ωB97X-D3(BJ) predicts that the reactant complex (RC) for the insertion reaction ZrCl4 + SiCl2 → Zr(SiCl3)Cl3 in the gas phase (singlet) has a Zr–Cl separation for the bond that undergoes scission in the reaction of 2.67 angstrom, a Zr-Cl Mayer bond order (bond broken by the reaction) of 0.42, a zirconium–silicon distance for the bond that the reaction forms of 3.27 angstrom, a Mayer bond order of the Zr–Si bond formed in the reaction of 0.03, a silicon–chlorine distance for the bond that the reaction forms of 2.24 angstrom and a Mayer bond order of the Si–Cl bond formed in the reaction of 0.84. ωB97X-D3(BJ) predicts that ZrF4 + SiH2Cl2 → ZrClF3 + SiH2ClF (gas-phase ligand exchange) has a length of the new zirconium–chlorine bond in the first reaction product of 2.34 angstrom, a Zr–Cl Mayer bond order in the first product (new bond) of 1.04, a Hirshfeld charge of Zr in the first product of 0.96 e, a Si-F distance (new bond, second product) of 1.59 angstrom, a Mayer bond order of the new Si-F bond in the second product of 1.11 and a Hirshfeld partial charge q(Si) in the second product of 0.44 e. ωB97X-D3(BJ) gives gaseous ZrCl2(NH2)⁻ (singlet, anion of: amidodichlorozirconium) a Zr–Cl distance (center to ligand) of 2.420 angstrom, a distance between Zr and N of 2.053 angstrom, an angle subtended at Zr by two Cl atoms of 125 deg and a bond angle ∠(Cl–Zr–N) of 117 deg. ωB97X-D3(BJ) gives ZrCl4 + Al(CH3)3 → Zr(CH3)Cl3 + Al(CH3)2Cl (gas-phase ligand exchange) a r(Zr–Cl) of the reacting bond in the first reactant of 2.31 angstrom, a Zr–Cl Mayer bond order in the first reactant (reacting bond) of 1.12, a Zr partial charge in the first reactant (Hirshfeld scheme) of 0.63 e, a separation between the Al and C atoms of the second reactant's reacting bond of 1.96 angstrom, a Mayer bond order (MBO) of the reactive Al–C bond in the second reactant of 1.05 and a Hirshfeld charge of the aluminum atom in the second reactant of 0.59 e. ωB97X-D3(BJ) gives gaseous ZrCl3(NH2)⁺ (doublet, cation of: amidotrichlorozirconium) a Zr–Cl distance (center to ligand) of 2.276 angstrom, a distance between Zr and N of 2.275 angstrom, a smallest Cl–Zr–Cl valence angle of 115 deg, a maximum Cl-Zr-Cl angle of 116 deg, a θ_min(Cl–Zr–N) of 101 deg and a largest Cl–Zr–N bond angle of 104 deg. PBE0-D3(BJ) gives gaseous ZrCl3Br a Zr-Cl bond distance, center to ligand of 2.315 angstrom, a Zr-Br bond distance, center to ligand of 2.466 angstrom, a q_IAO of the central Zr of 1.22 e and a net Bader charge on the Zr center of 2.33 e. ωB97X-D3(BJ) gives the gas-phase conversion of ZrCl4 to ZrCl3I via protonolysis by HI with release of HCl a r(Zr–Cl) of the reacting bond in the first reactant of 2.31 angstrom, a Zr–Cl Mayer bond order in the first reactant (reacting bond) of 1.12, a Zr partial charge in the first reactant (Hirshfeld scheme) of 0.63 e, a separation between the H and I atoms of the second reactant's reacting bond of 1.61 angstrom and a Mayer bond order (MBO) of the reactive H–I bond in the second reactant of 0.99. ωB97X-D3(BJ) predicts that gaseous ZrCl3(SMe)⁺ (doublet, cation of: trichloro(methanethiolato)zirconium) has a Zr–Cl distance (center to ligand) of 2.282 angstrom, a distance between Zr and S of 2.608 angstrom, a smallest Cl–Zr–Cl valence angle of 115 deg, a maximum Cl-Zr-Cl angle of 117 deg, a θ_min(Cl–Zr–S) of 100 deg and a largest Cl–Zr–S bond angle of 105 deg. ωB97X-D3(BJ) predicts that the bimolecular gas-phase abstraction step SiH3 + ZrCl4 → SiH3Cl + ZrCl3 has a r(Zr–Cl) of the reacting bond in the first reactant of 2.31 angstrom, a Zr–Cl Mayer bond order in the first reactant (reacting bond) of 1.12 and a Zr partial charge in the first reactant (Hirshfeld scheme) of 0.63 e. ωB97X-D3(BJ) gives gaseous ZrCl3(OEt)⁺ (doublet, cation of: trichloro(ethoxo)zirconium) a Zr–Cl distance (center to ligand) of 2.277 angstrom, a distance between Zr and O of 2.127 angstrom, a smallest Cl–Zr–Cl valence angle of 113 deg, a maximum Cl-Zr-Cl angle of 114 deg, a θ_min(Cl–Zr–O) of 103 deg and a largest Cl–Zr–O bond angle of 110 deg. ωB97X-D3(BJ) predicts that ZrCl4 + Si2H6 → ZrHCl3 + SiH3SiH2Cl (gas-phase ligand exchange) has a r(Zr–Cl) of the reacting bond in the first reactant of 2.31 angstrom, a Zr–Cl Mayer bond order in the first reactant (reacting bond) of 1.12, a Zr partial charge in the first reactant (Hirshfeld scheme) of 0.63 e, a separation between the Si and H atoms of the second reactant's reacting bond of 1.49 angstrom, a Mayer bond order (MBO) of the reactive Si–H bond in the second reactant of 0.95 and a Si Hirshfeld charge (reaction site, second reactant) of 0.2 e. ωB97X-D3(BJ) predicts that gaseous ZrCl3(NH2) (name: amidotrichlorozirconium) has a Zr–Cl distance (center to ligand) of 2.333 angstrom, a distance between Zr and N of 1.992 angstrom, a smallest Cl–Zr–Cl valence angle of 109 deg, a maximum Cl-Zr-Cl angle of 114 deg, a θ_min(Cl–Zr–N) of 107 deg and a largest Cl–Zr–N bond angle of 109 deg. ωB97X-D3(BJ) gives gaseous ZrCl(OMe)2 (name: chlorodimethoxozirconium) a distance between Zr and Cl of 2.383 angstrom, a Zr–O distance (center to ligand) of 1.911 angstrom, a bond angle ∠(Cl–Zr–O) of 121 deg and an angle subtended at Zr by two O atoms of 119 deg. ωB97X-D3(BJ) gives gaseous ZrCl2(NH2)2⁻ (doublet, anion of: diamidodichlorozirconium) a Zr–Cl distance (center to ligand) of 2.477 angstrom, a Zr–N distance (center to ligand) of 2.088 angstrom, an angle subtended at Zr by two Cl atoms of 104 deg, a θ_min(Cl–Zr–N) of 106 deg, a largest Cl–Zr–N bond angle of 125 deg and an angle subtended at Zr by two N atoms of 92 deg. ωB97X-D3(BJ) gives the gas-phase ligand exchange ZrCl4 + BH3 → ZrHCl3 + BH2Cl a r(Zr–Cl) of the reacting bond in the first reactant of 2.31 angstrom, a Zr–Cl Mayer bond order in the first reactant (reacting bond) of 1.12, a Zr partial charge in the first reactant (Hirshfeld scheme) of 0.63 e, a separation between the B and H atoms of the second reactant's reacting bond of 1.20 angstrom, a Mayer bond order (MBO) of the reactive B–H bond in the second reactant of 0.98 and a Hirshfeld charge of the boron atom in the second reactant of 0.18 e. ωB97X-D3(BJ) predicts that gaseous ZrCl3(NCO)⁺ (doublet, cation of: trichloro(isocyanato)zirconium) has a Zr–Cl distance (center to ligand) of 2.275 angstrom, a distance between Zr and N of 2.239 angstrom, a smallest Cl–Zr–Cl valence angle of 113 deg, a maximum Cl-Zr-Cl angle of 114 deg, a θ_min(Cl–Zr–N) of 97 deg and a largest Cl–Zr–N bond angle of 109 deg. ωB97X-D3(BJ) gives the ligand-exchange channel of the gas-phase ZrCl4 + SiH3N(CH3)2 reaction leading to Zr(N(CH3)2)Cl3 + SiH3Cl a r(Zr–Cl) of the reacting bond in the first reactant of 2.31 angstrom, a Zr–Cl Mayer bond order in the first reactant (reacting bond) of 1.12, a Zr partial charge in the first reactant (Hirshfeld scheme) of 0.63 e, a separation between the Si and N atoms of the second reactant's reacting bond of 1.72 angstrom, a Mayer bond order (MBO) of the reactive Si–N bond in the second reactant of 1.11 and a Hirshfeld charge of the silicon atom in the second reactant of 0.34 e. ωB97X-D3(BJ) gives gaseous ZrCl2(OiPr) (name: dichloro(isopropoxo)zirconium) a Zr–Cl distance (center to ligand) of 2.359 angstrom, a distance between Zr and O of 1.883 angstrom, an angle subtended at Zr by two Cl atoms of 124 deg and a bond angle ∠(Cl–Zr–O) of 118 deg. ωB97X-D3(BJ) gives gaseous ZrCl2(OMe)2 (name: dichlorodimethoxozirconium) a Zr–Cl distance (center to ligand) of 2.366 angstrom, a Zr–O distance (center to ligand) of 1.890 angstrom, an angle subtended at Zr by two Cl atoms of 111 deg, a bond angle ∠(Cl–Zr–O) of 109 deg and an angle subtended at Zr by two O atoms of 110 deg. ωB97X-D3(BJ) predicts that gaseous ZrCl3(OtBu) (name: (tert-butoxo)trichlorozirconium) has a Zr–Cl distance (center to ligand) of 2.343 angstrom, a distance between Zr and O of 1.858 angstrom, an angle subtended at Zr by two Cl atoms of 111 deg and a bond angle ∠(Cl–Zr–O) of 108 deg. ωB97X-D3(BJ) predicts that the gas-phase abstraction ZrCl4 + H → ZrCl3 + HCl has a r(Zr–Cl) of the reacting bond in the first reactant of 2.31 angstrom, a Zr–Cl Mayer bond order in the first reactant (reacting bond) of 1.12 and a Zr partial charge in the first reactant (Hirshfeld scheme) of 0.63 e. ωB97X-D3(BJ) gives gaseous ZrCl2(NH2) (name: amidodichlorozirconium) a Zr–Cl distance (center to ligand) of 2.353 angstrom, a distance between Zr and N of 2.008 angstrom, an angle subtended at Zr by two Cl atoms of 127 deg and a bond angle ∠(Cl–Zr–N) of 116 deg. ωB97X-D3(BJ) predicts that the transition state of the gas-phase ligand exchange ZrCl4 + SiH(CH3)3 → ZrHCl3 + SiCl(CH3)3 (singlet path) has a Zr-Cl distance (breaking bond) of 2.51 angstrom, a Mayer bond order of the breaking Zr–Cl bond of 0.62, a Si-H distance (breaking bond) of 1.76 angstrom, a Mayer bond order of the breaking Si–H bond of 0.35, a length of the forming Zr–H bond of 1.88 angstrom and a Mayer bond order between the bond-forming Zr and H atoms of 0.56. ωB97X-D3(BJ) predicts that gaseous ZrClI⁺ (doublet, cation of: chloroiodozirconium) has a distance between Zr and Cl of 2.250 angstrom, a distance between Zr and I of 2.569 angstrom and a bond angle ∠(Cl–Zr–I) of 111 deg. ωB97X-D3(BJ) gives the gas-phase silylation ZrCl4 + SiHCl3 → Zr(SiCl3)Cl3 + HCl a r(Zr–Cl) of the reacting bond in the first reactant of 2.31 angstrom, a Zr–Cl Mayer bond order in the first reactant (reacting bond) of 1.12, a Zr partial charge in the first reactant (Hirshfeld scheme) of 0.63 e, a separation between the H and Si atoms of the second reactant's reacting bond of 1.47 angstrom and a Mayer bond order (MBO) of the reactive H–Si bond in the second reactant of 0.94.